Simulation summary

TlGdTe2 (0001) surface (space group R-3m), terminated by a half layer of Tl, with Te beneath, from the bulk band edges / r2SCAN+rVV10 / ionisation energy: 3.54 eV
Mg2GeSe4 (space group Pnma), Ge_{Se}, site 8d at 0.17 0.52 0.25 / DD-RSH-CAM (remark: further charges may be stable) / (4+/3+) level relative to the valence band maximum: 0.33 eV / (4+/3+) level's depth below the conduction band minimum: 2.60 eV / (3+/2+) level relative to the valence band maximum: 0.50 eV / (3+/2+) level's depth below the conduction band minimum: 2.43 eV / (2+/0) level relative to the valence band maximum: 1.48 eV / (2+/0) level's depth below the conduction band minimum: 1.45 eV
Ta3SiTe6 (010) surface (space group Pnma), terminated by 3 Te, with Ta3Si beneath / r2SCAN+rVV10 / surface energy γ: 0.19 J m-2
Nb4CoP (space group P4/mcc), (001) surface, ending in 4 Nb over CoP / DFT-r2SCAN / workfunction: 4.25 eV
Fe3Ge2 (space group R-3m), (01-12) surface, ending in Fe over Ge / DFT-r2SCAN / atom-projected moment m of the Fe atoms closest to the surface: 2.79 μB
Na(H3PO4)(H2PO4) (space group P21/c), (001) surface, terminated by H (out of HO2), with O (out of PO), H, O, P (out of PO), 2 O (out of HO2) and HO2 beneath, from the bulk band edges / DFT-r2SCAN / ionisation energy: 7.46 eV
Fe10O11 (010) surface (space group P-1), terminated by a half layer of O, with Fe and O beneath / r2SCAN+U / mean of the two principal surface stresses (tension positive): -0.3 N/m
Bi5O7Br (space group Cmce) / r2SCAN+rVV10 / Bi–O nearest-neighbor distance: 2.10 Å / Bi–Br nearest-neighbor distance: 3.40 Å
Sr2SnO4 (001) surface (space group P42/ncm), terminated by 2 O, with 2 Sr beneath, from the bulk band edges / DFT-r2SCAN / ionisation energy: 4.60 eV
GeSiS4 (space group I-4), neutral Si vacancy, Si-rich / DFT-r2SCAN / defect formation energy: 4.44 eV
monazite-type BiPO4, O_{i} / DFT-HSE06 / (2+/0) level relative to the valence band maximum: 1.13 eV / (2+/0) level's depth below the conduction band minimum: 4.20 eV / (0/2−) level relative to the valence band maximum: 2.77 eV / (0/2−) level's depth below the conduction band minimum: 2.56 eV
MoO2Cl2 (space group Pmm2) / r2SCAN+rVV10 / Mo–O nearest-neighbor distance: 1.69 Å / Mo–Cl nearest-neighbor distance: 2.30 Å
IrAs3 (space group Im-3), Se_{As}, in the growth that favours it most / r2SCAN with HSE06 band edges (remark: further charges may be stable) / defect formation energy at mid-gap: 0.62 eV
La2PS (100) surface (space group P4/mmm), terminated by a half layer of LaP, with LaS beneath / r2SCAN+rVV10 / surface energy γ: 1.20 J m-2
AgIn2SbTe2 (space group Cmc21), Te_{Sb} / DFT-HSE06 / (1+/0) level relative to the valence band maximum: 0.47 eV / (1+/0) level's depth below the conduction band minimum: 0.00 eV
NpP2O6F2 (space group C2/m) / r2SCAN+rVV10 / single-layer electron affinity: 5.16 eV / M_tot (monolayer): 3 μB per formula unit / out-of-plane distance between a layer's outermost nuclei: 6.38 Å / bulk layer spacing d: 5.33 Å / nearest atom-pair distance across the interlayer gap: 2.98 Å
quartz (SiO2) (space group P3221), (Mg_{Si} + Hf_{Si}) complex / PBE0 / Eb (positive = bound) for Hf_{Si}^× + Mg_{Si}′ -> (Hf_{Si}-Mg_{Si})′: 0.56 eV / Eb (positive = bound) for Hf_{Si}^× + Mg_{Si}′′ -> (Hf_{Si}-Mg_{Si})′′: -0.05 eV
Rb3V2Br9 (0001) surface (space group P63/mmc), Rb-terminated, with 3 Br beneath, from the bulk band edges / r2SCAN+U+rVV10 / electron affinity (EA): 5.07 eV
AgCdInS3 (space group Cm), Sr_{Ag}, in the growth that favours it most / r2SCAN+rVV10 with HSE06 band edges / formation energy at the VBM for charge state +1: 0.55 eV / formation energy at the VBM for charge state 0: 1.78 eV
RbLuS2 (10-11) surface (space group R-3m), terminated by a half layer of Rb, with S beneath / r2SCAN+rVV10 / Δz of surface Rb (positive away from the slab center): 0.33 Å
Ti8ON4 (100) surface (space group P-4m2), Ti4N2-terminated, with Ti4ON2 beneath / DFT-r2SCAN / workfunction: 3.44 eV
Ga2TeS4 (space group I4/m), Br_{S} / DFT-HSE06 / (1+/1−) level relative to the valence band maximum: 1.60 eV / (1+/1−) level's depth below the conduction band minimum: 0.98 eV
In2Cr3O8 (001) surface (space group C2/m), terminated by a half layer of O, with a half layer of Cr, a half layer of O and In beneath / DFT-r2SCAN / mean of the two principal surface stresses (tension positive): 1.0 N/m
sapphire (Al2O3), (O_{i} + Ga_{Al}) complex / DFT-HSE06 (remark: some electrons of Ga_Al–O_i(-4) may be the host's own; Ga_Al–O_i(-4) may not be converged; some electrons of Ga_Al(-2) may be the host's own) / Eb (positive = bound) for Ga_{Al}′′ + O_{i}′′ -> (Ga_{Al}-O_{i})′′′′: 0.05 eV